Calculated properties

Crystal; System; Method; Remark; Distance from Ca to As (the 4 nearest As) [Å]; Stretching force constant between Ca and As (the 4 nearest As) [eV/Å²]
GaAs; calcium dopant on a gallium site, in the q = -1 charge state; DFT (PBEsol); from a small supercell, whose images affect the defect strongly; 2.71; 5.9